Computed values

formula & case & functional & remark & result \\
\hline
Mo(110) (clean surface) & reaction MoO2Br2 → MoBr* + O* + O* + Br* (in which further bonds part too), 1.12 nm² cell & rev-vdW-DF2//r²SCAN+rVV10 & not checked against measurements; other bonds change too & reaction energy with the products still adsorbed and the surface annealed, referenced to the separated reactants -5.99 eV \\
Ru(0001) (clean surface) & reaction RuO4 → RuO4* (between the inhibitors) at a full inhibitor layer of hexafluoroacetylacetone (enol) (bound by Hhfac → C5HO2F6* + ½ H2; 2.5 per nm²), 1.57 nm² cell & r²SCAN+rVV10 & not checked against measurements & reaction energy to the adsorbed products, relative to the separated reactants -3.16 eV \\